Simulation summary

According to PET-MAD-S 1.6 (machine-learned potential), trigonal ordered Rb0.5K0.5PbSb in P3m1, #156 has a bulk modulus B of 20 GPa.